[r2SCAN+rVV10] Hf–Zr–O–N glass (19.1 at.% Hf, 16.9 at.% Zr, 48 at.% O and 16 at.% N) (remark: a learned potential made the glass; this method failed its lab check; its conductivities tend to be low): Allen-Feldman thermal conductivity (600 K) = 1.02 W/(m K)
[r2SCAN+rVV10] amorphous In8Se72Te20 (remark: a learned potential made the glass; its conductivities tend to be high): Cahill-Pohl minimum thermal conductivity at 300 K = 0.24 W/(m K), Cahill-Pohl minimum thermal conductivity at high temperature = 0.24 W/(m K), longitudinal speed of sound = 2.12 km/s, transverse speed of sound = 1.12 km/s